DFT results

Nb5Ir7 (space group Pmm2) (+1.2% uniaxial strain along [010]) was studied in DFT-r2SCAN, where its DOS near E_F (about ±0.4 eV) equals 0.781 states/eV per atom, its strain-induced change in total energy equals 2.361 meV atom⁻¹ and its σ_uniaxial (tensile > 0) equals 4.174 GPa.
triclinic ordered Zr1.5Ti0.5Ta3Si4 (space group P1, triclinic) was studied in DFT-HSE06, where its DOS near E_F (about ±0.4 eV) equals 0.285 states/eV per atom.
Within DFT-r2SCAN, cubic CrNi2Ga (space group Pm-3m, cubic) (remark: not the ground state) is found to have a DOS near E_F (about ±0.4 eV) of 0.797 states/eV per atom, a spin polarisation in the vicinity of the Fermi level of 10.53 % and a largest atomic spin magnetic moment of 2.899 μ_B.
Within r2SCAN+rVV10, hexagonal Laves phase Mn2Co3Ge (space group P63/mmc) is found to have a DOS near E_F (about ±0.4 eV) of 0.576 states/eV per atom, a spin polarisation in the vicinity of the Fermi level of -45.33 % and a largest atomic spin magnetic moment of 3.898 μ_B.
trigonal TiSn2NbSe8 (space group P3m1, trigonal) (-2% equibiaxial strain in (0001)) was studied in r2SCAN+D3(BJ), where its DOS near E_F (about ±0.4 eV) equals 0.263 states/eV per atom, its strain-induced change in total energy equals 9.162 meV atom⁻¹ and its mean in-plane stress σ_∥ (positive = tensile) equals -3.138 GPa.
orthorhombic ordered Zr0.5Ti2.5S4 (space group Cmmm, orthorhombic) was studied in DFT-r2SCAN, where its DOS near E_F (about ±0.4 eV) equals 0.712 states/eV per atom.
Within vdW-DF-cx, NbTaC2 (space group P3m1) is found to have a DOS near E_F (about ±0.4 eV) of 0.437 states/eV per atom.
Within DFT-HSE06, orthorhombic Ru6Cd5P (space group Immm, orthorhombic) (5 GPa) is found to have a DOS near E_F (about ±0.4 eV) of 0.494 states/eV per atom, a spin polarisation in the vicinity of the Fermi level of -28.20 % and a largest atomic spin magnetic moment of 1.509 μ_B.